Simulation summary

Crystal & Symmetry & System & Functional & Remark & Result \\
\hline
In$_2$GaAl$_3$As$_6$ & P31m, #157 & thallium-for-aluminum substitution, on 1 of 9 sublattice sites & DFT (r2SCAN) & - & lattice constant a 7.143 Å; cell length c 6.778 Å; avg. dopant–NN distance (4 neighbors) 2.681 Å; relative change in volume per atom 1.542 % \\
BaPt$_2$Ga$_2$ & P4/nmm, #129 & neutral platinum-site vacancy (5-fold site), 30-atom simulation cell, with respect to the elemental phases & DFT (r2SCAN) & - & energy of formation 2.1 eV \\
Sc$_3$AgAl$_3$Ge$_2$ & P31m, #157 & neutral scandium on the aluminum site, periodic cell with 27 atoms & SOGGA & - & N(E) within ~0.4 eV of E$_F$ 0.578 states/eV per atom \\
MgCd$_2$Hg$_2$Te$_5$ & Cm, #8 & neutral mercury interstitial, 30-atom simulation cell, with respect to the elemental phases & PET-OMat-S (machine-learned potential) & - & energy of formation 1.1 eV \\
MoSn$_3$S$_4$Te$_4$ & Cm, #8 & bismuth-for-tellurium substitution (4-fold site), on 1 of 8 sublattice sites & DFT (LDA) & doubtful: it includes the strain energy of another functional's geometry & substitutional energy 0.3 eV \\
KCaBr$_3$ & R-3, #148 & (10-11) surface, 12.5 Å thick film & hybrid DFT (HSE06) & - & E$_{vac}$ − E$_{VBM}$ 7.0 eV \\
Ag$_2$HgGeSe$_4$ & I-42m, #121 & - & SevenNet-0 (machine-learned potential) & - & polycrystalline shear modulus in the Voigt-Reuss-Hill approximation 8.78 GPa; Hill Young's modulus E$_H$ 24.72 GPa; elastic modulus C$_{11}$ 51.33 GPa; elastic modulus C$_{12}$ 40.97 GPa; elastic modulus C$_{13}$ 40.80 GPa; elastic modulus C$_{33}$ 54.94 GPa \\
BaPdGa & P2$_1$3, #198 & (1 1 0) surface, 9.6 Å thick film & HSE12 & doubtful: it includes the strain energy of another functional's geometry & surface energy γ 0.6 J/m² \\
SrCaMnSe$_3$ & Cmcm, #63 & - & hybrid DFT (HSE06) & not the ground state & calculated maximum bandgap in the neighbourhood of the Fermi energy 2.167 eV; calculated E$_{LUMO}$ − E$_{HOMO}$ 2.167 eV; highest spin moment of any atom 4.430 μB \\
MgIn$_{12}$Sn$_3$ & P4/mmm, #123 & neutral indium-site vacancy (site 2 of 5), 32-atom simulation cell, with respect to the elemental phases & PET-OMat-S (machine-learned potential) & doubtful: it relaxed to a cell whose proportions differ from the given one's by over 8% & energy of formation 0.3 eV \\
MgSc$_2$Au & P4/mmm, #123 & neutral scandium-site vacancy, 32-atom simulation cell, with respect to the elemental phases & hybrid DFT (HSE06) & doubtful: it includes the strain energy of another functional's geometry & energy of formation 1.7 eV \\
rocksalt ScP & Fm-3m, #225 & neutral scandium-site vacancy, periodic cell with 32 atoms & BEEF-vdW & - & N(E) within ~0.4 eV of E$_F$ 0.243 states/eV per atom \\
CdSnSe2 & P-1 & neutral Cd vacancy (site 1 of 2), 24-atom cell, from the pure elements & PET-MAD-S 1.6+D3(BJ) (machine-learned potential) & - & energy of formation 0.9 eV \\
Ge2As2Te5 & P-3m1 & Ag substituting for Te (next to 3 As), 1 in 20 & r²SCAN+rVV10 & - & lattice constant a 4.099 Å; cell length c 16.44 Å; avg. dopant–NN distance (3 neighbors) 2.737 Å; relative change in volume per atom -3.513 % \\
Mn$_5$Al & Cmmm, #65 & (1 0 0) surface, 7.8 Å thick film & DFT (PBEsol) & doubtful & mean distance to the closest neighbouring atom 2.329 Å; z$_{max}$ − z$_{min}$ of the slab's atomic positions 6.497 Å; min. internuclear distance 2.257 Å \\
Hf$_2$TeSe$_5$ & Pm, #6 & - & optB86b-vdW & - & N(E) within ~0.4 eV of E$_F$ 0.218 states/eV per atom \\
KRbSn2SO2 & C2/m & - & hybrid DFT (HSE06) & - & formation energy -1.2 eV per atom \\
chalcopyrite ZnGeP$_2$ & I-42d, #122 & bromine-for-phosphorus substitution, on 1 of 16 sublattice sites & hybrid DFT (HSE06) & - & calculated E$_{LUMO}$ − E$_{HOMO}$ 0.706 eV \\
Ag7Cu2 & P-3m1 & (10-11) surface, 9.7 Å film & HISS & - & N(E) within ~0.2 eV of E$_F$ 0.233 states/eV per atom \\
Ge$_2$Sb$_4$STe$_7$ & Cm, #8 & - & rVV10 & - & lattice constant a 7.459 Å; unit cell dimension b 4.306 Å; cell length c 27.59 Å \\
Ra2AuO3 & Immm & (010) surface, 8.9 Å film & DFT (r2SCAN) & - & E$_{vac}$ − E$_{VBM}$ 3.2 eV \\
Bi$_3$Se$_3$O & P6$_3$/m, #176 & (0001) surface, 9.0 Å thick film & r²SCAN+rVV10 & - & N(E) within ~0.2 eV of E$_F$ 0.259 states/eV per atom \\
Ca6Cu2Au & P-31m & - & DFT (r2SCAN) & - & N(E) within ~0.4 eV of E$_F$ 0.614 states/eV per atom \\
ZnCd$_3$Ge$_4$N$_8$ & P1, #1 & - & SevenNet-0 (machine-learned potential) & - & polycrystalline shear modulus in the Voigt-Reuss-Hill approximation 64.35 GPa; Hill Young's modulus E$_H$ 167.8 GPa; maximum phonon frequency at Γ (simulation cell) 722.5 1/cm; energy relative to the composition-weighted average of ZnGeN$_2$ and CdGeN$_2$ in their Pna21 forms 16.04 meV atom⁻¹; Poisson's ratio ν$_H$ in the Hill approximation 0.304; longitudinal sound speed in the polycrystalline material 5.993 km s⁻¹ \\
TaIr5 & Cmmm & - & vdW-DF2 & - & volume per atom 16 Å3/atom \\
PdNi & P3m1, #156 & (11-20) surface, 4.0 Å thick film & hybrid DFT (HSE06) & - & calculated bandgap energy 0.0 eV \\
Zr$_3$CoBi & P2$_1$/m, #11 & (0 0 1) surface, 13.9 Å thick film & hybrid DFT (HSE06) & - & N(E) within ~0.2 eV of E$_F$ 0.674 states/eV per atom \\
Au$_5$Ag$_6$Zn & Immm, #71 & (0 0 1) surface, 12.0 Å thick film & BEEF-vdW & - & N(E) within ~0.2 eV of E$_F$ 0.268 states/eV per atom \\
BeCd$_3$S$_4$ & I-42m, #121 & (1 0 0) surface, 5.6 Å thick film & HSEsol & - & calculated lowest direct band-gap energy E$_{dir}$ 1.330 eV \\
Cs2KI3 & P-3m1 & (11-20) surface, 10.5 Å film & EV93 & - & electron affinity χ 1.6 eV \\
La$_3$Pd & Pnma, #62 & (1 0 0) surface, 7.2 Å thick film & hybrid DFT (HSE06) & - & N(E) within ~0.2 eV of E$_F$ 0.983 states/eV per atom \\
Pd$_7$SnGe$_2$ & I4/mmm, #139 & (1 0 0) surface, 6.0 Å thick film & r²SCAN+SOC & - & E$_{vac}$ − E$_F$ 4.6 eV \\